{"formula": "tetragonal P1 Pt5 Ti1", "sg": "P4/mmm", "case": "neutral Ti-on-P antisite (TiP), simulation box of 28 atoms", "xc": "DFT-r2SCAN", "density of states within about 0.4 eV of the Fermi energy [states/eV per atom]": 0.524}